Calculated properties

Within HSE06 hybrid DFT, tetragonal CeNpS₄ in No. 123 is found to have a calculated band gap of 1.6 eV.

Within r2SCAN meta-GGA, tetragonal Pd₃CuZn₄ in No. 123 is found to have a Re(ε) at 633 nm of -11 and an ε″(633 nm) of 7.9.